Computed values

TaNbV2O10 (P1); optB88-vdW; calculated maximum gap around the Fermi energy 1.786 eV; calculated electronic gap between occupied and empty levels 1.786 eV
La₂GdO₃, (10-10) film, roughly 9 angstroms thick, using the ordered phase's crystallographic axes; hybrid DFT (HSE06); electronic density of states near the Fermi level (within about 0.2 eV) 0.253 states/eV per atom; degree of spin polarisation around EF 8.31 %; max. atomic spin moment ms 6.996 μB
trigonal Al₂Mg₂S₂Se₃ (P3̄m1, #164), sheet, 1L; r2SCAN+D3(BJ); E_vac − E_CBM 2.9 eV
W2MoS4Te2, neutral S vacancy (site 4 of 4) in a sheet, 27-atom cell; DFT-PBEsol (remark: doubtful); E_vac − E_CBM 3.8 eV
Ta2GaC MAX phase (P63/mmc), Pb substituting for Ta, 1 in 16; optB86b-vdW; electronic density of states near the Fermi level (within about 0.4 eV) 0.383 states/eV per atom
tetragonal CoRb₅TeO₂ (P4/mmm, #123), barium substituting for rubidium (10-fold site), sublattice concentration 1/20; TM (remark: doubtful); calculated maximum gap around the Fermi energy 0.413 eV; calculated electronic gap between occupied and empty levels 0.000 eV
trigonal Co₂IrTi₃ (P3̄m1, #164), nickel substituting for cobalt (site 2 of 3), sublattice concentration 1/12; DFT-PBEsol; substitutional energy 0.0 eV
rhombohedral Co₃FeSi₄ (R3, #146), arsenic substituting for silicon (next to 6 Co, 1 Fe and 6 Si), sublattice concentration 1/16; DFT (r2SCAN); electronic density of states near the Fermi level (within about 0.4 eV) 0.395 states/eV per atom; degree of spin polarisation around EF -27.92 %; net magnetic moment of the simulation cell (spin only) 4.163 μB; max. atomic spin moment ms 1.021 μB
Ti2Co2NiSi4 (P-3m1); hybrid DFT (HSE06); electronic density of states near the Fermi level (within about 0.2 eV) 0.344 states/eV per atom
trigonal Hg₅ZnTe₆ (P31m, #157); DFT (r2SCAN); volumetric mass density 7.395 g/cc; mean nearest-neighbour (NN) spacing 2.766 angstrom; a-axis length 7.941 angstrom; lattice parameter c 7.541 angstrom; mean interatomic distance between zinc and its 4 nearest neighbouring atoms 2.664 angstrom; mean interatomic distance between mercury and its 4 nearest neighbouring atoms 2.847 angstrom
Ba2LaFeO6 (Fm-3m), Zr substituting for La, 1 in 4; DFT-PBEsol (remark: doubtful: the cell isn't fully relaxed); net magnetic moment of the simulation cell (spin only) 11.29 μB; max. atomic spin moment ms 2.342 μB
hexagonal ZnSc₆Sb₂ (P6̄2m, #189), hafnium substituting for scandium (12-fold site), 5.56% Hf-doped; DFT (r2SCAN); electronic density of states near the Fermi level (within about 0.4 eV) 1.127 states/eV per atom
Mg4Au3Cu (R-3m); OFR2; electronic density of states near the Fermi level (within about 0.4 eV) 0.289 states/eV per atom
tetragonal HgCd₂SeTe₂ (I4̄m2, #119); r2SCANh; calculated bandgap energy 0.8 eV
orthorhombic NiPd₂ (110) (Immm, #71), film 10.8 angstroms in thickness; DFT-PBEsol; workfunction 5.2 eV
tetragonal Zn₅CuAg₄ (110) (P4/mmm, #123), film 4.2 angstroms in thickness; r2SCAN+SOC (remark: doubtful: it includes the strain energy of another functional's geometry); γ_surf 1.0 J/m^2